With HISS, we obtain for substitutional osmium on the magnesium site in magnesium oxide MgO (N↑ − N↓ equivalent to 1 μB at q = +1 and 0 μB at q = 0) (remark: the carrier changes its orbital on the way; from an extrapolated curve; such barriers missed their lab check, and real ones can be far lower) an Eb,p (classical, CC diagram, q = 0 before capture) of 1.68 eV. With HISS, we obtain for Au on Zn's site in wurtzite ZnO (space group P63mc) (net spin 1 μB at charge 0 and 0 μB at charge -1) (remark: such barriers missed their lab check, and real ones can be far lower) a classical activation energy for electron capture at charge 0, from the CC diagram of 0.03 eV, an electron capture barrier from Marcus theory (initial charge state 0) of 0.03 eV and a Marcus barrier height for hole trapping at the defect with charge -1 of 0.24 eV. Calculations on substitutional phosphorus on the germanium site in α-quartz GeO₂ (space group P3₁21) (N↑ − N↓ equivalent to 1 μB at q = 0 and 0 μB at q = -1) with DFT (r2SCAN) (remark: one charge is never the lowest (negative U); such barriers missed their lab check, and real ones can be far lower) yield a classical activation energy for electron capture at charge 0, from the CC diagram of 0.01 eV, an electron capture barrier from Marcus theory (initial charge state 0) of 0.01 eV and a Marcus barrier height for hole trapping at the defect with charge -1 of 1.03 eV. With DD-r²SCAN, we obtain for C on O's site next to interstitial H in bixbyite In2O3 (space group Ia-3) (net spin 1 μB at charge 0 and 0 μB at charge -1) (remark: one charge is never the lowest (negative U); the carrier changes its orbital on the way; such barriers missed their lab check, and real ones can be far lower) a classical activation energy for electron capture at charge 0, from the CC diagram of 0.05 eV and an electron capture barrier from Marcus theory (initial charge state 0) of 0.02 eV. Calculations on Al on Zn's site next to a vacancy of Zn in InGaZnO4 (space group P2/m) (with its cations ordered, net spin 1 μB at charge 0 and 0 μB at charge -1) with DFT (r2SCAN) (remark: one charge is never the lowest (negative U); such barriers missed their lab check, and real ones can be far lower) yield a classical activation energy for electron capture at charge 0, from the CC diagram of 0.59 eV. With HISS, we obtain for substitutional indium on the hafnium site neighboring substitutional fluorine on the oxygen site in monoclinic HfO₂ (space group P2₁/c) (oxygen site having 3 hafnium neighbours, mean distance 2.08 Å, excess of spin-up over spin-down worth 1 μB at charge +1 and 0 μB at charge 0) (remark: the host also self-traps holes; from an extrapolated curve; such barriers missed their lab check, and real ones can be far lower) an Eb,p (classical, CC diagram, q = 0 before capture) of 0.05 eV and a Marcus barrier height for hole trapping at the defect with charge 0 of 0.05 eV. Calculations on substitutional carbon on the lanthanum site in hexagonal La₂O₃ (μ_tot(q = -2) = 1 μB, μ_tot(q = -3) = 2 μB, q = -3 in a metastable atomic configuration) with hybrid DFT (HSE06) (remark: it has rearranged away from the named sites; one charge is never the lowest (negative U); the same atoms are lower as another defect; such barriers missed their lab check, and real ones can be far lower) yield a classical activation energy for electron capture at charge -2, from the CC diagram of 0.10 eV. Calculations on substitutional phosphorus on the silicon site neighboring a carbon antisite on the silicon site in 4H-CSi (on two quasi-cubic Si lattice sites, total spin moment 0 μB in the +1 charge state and 1 μB in the 0 charge state) with DFT (r2SCAN) (remark: one charge is never the lowest (negative U); from an extrapolated curve; such barriers missed their lab check, and real ones can be far lower) yield a classical activation energy for electron capture at charge +1, from the CC diagram of 0.29 eV, an electron capture barrier from Marcus theory (initial charge state +1) of 0.19 eV and a Marcus barrier height for hole trapping at the defect with charge 0 of 0.50 eV. With DD-r²SCAN, we obtain for Ca on Ga's site next to P on N's site in wurtzite GaN (space group P63mc) (net spin 1 μB at charge 0 and 0 μB at charge -1) (remark: the pair isn't bound at some charges; such barriers missed their lab check, and real ones can be far lower) a classical activation energy for electron capture at charge 0, from the CC diagram of 1.34 eV, an electron capture barrier from Marcus theory (initial charge state 0) of 1.43 eV and a Marcus barrier height for hole trapping at the defect with charge -1 of 0.28 eV. With DFT (r2SCAN), we obtain for hydrogen at an interstitial site neighboring the oxygen vacancy in ordered Hf₀.₅Zr₀.₅O₂ (space group Pc) (O site, 2 Hf + 2 Zr neighbours at a mean 2.19 Å, net moment 0 μB at charge -1 and 1 μB at charge -2, metastable form at charge -2) (remark: one charge would lose its carrier to a band; from an extrapolated curve; such barriers missed their lab check, and real ones can be far lower) a classical activation energy for electron capture at charge -1, from the CC diagram of 0.15 eV and an electron capture barrier from Marcus theory (initial charge state -1) of 0.17 eV. Calculations on Al on Ge's site next to S on Ge's site in diamond-cubic Ge (space group Fd-3m) (net spin 1 μB at charge 0 and 0 μB at charge -1) with hybrid DFT (HSE06) (remark: it has rearranged away from the named sites; one vibration describes it poorly; such barriers missed their lab check, and real ones can be far lower) yield a classical activation energy for electron capture at charge 0, from the CC diagram of 0.06 eV. Calculations on substitutional palladium on the aluminum site in aluminum nitride AlN (N↑ − N↓ equivalent to 3 μB at q = 0 and 2 μB at q = -1) with DFT (r2SCAN) (remark: from an extrapolated curve; such barriers missed their lab check, and real ones can be far lower) yield a classical activation energy for electron capture at charge 0, from the CC diagram of 2.27 eV.